ordered BeSn₀.₅Ge₀.₅As₂ (I4̄, #82) | GW (G0W0 from r2SCAN) | calculated band gap E_g 1.51 eV
Rh₃AuZn₄ (Pmmm, #47) | r2SCAN | calculated band gap E_g 0.00 eV